Computed values

With r²SCAN, we obtain for CrRh6Ga5 [Cmmm, No. 65] an electrons per atom (filled shells, Ga 4p) of 2.1 and a band centre from the Fermi level (filled shells, Ga 4p) of -4.57 eV.

With r²SCAN, we obtain for MnCrVSe4 [Cm, No. 8] an electrons per atom (filled shells, Mn 3d) of 5.3, a band centre from the Fermi level (filled shells, Mn 3d) of -3.62 eV, an electrons per atom (filled shells, Cr 3d) of 4.7, a band centre from the Fermi level (filled shells, Cr 3d) of -2.66 eV, an electrons per atom (filled shells, V 3d) of 3.7 and a band centre from the Fermi level (filled shells, V 3d) of -1.71 eV.